r2SCANh gives SnK2SeTe (P2_1/m, No. 11) (+0.75% uniaxial strain along [010]) a computed band gap of 1.43 eV.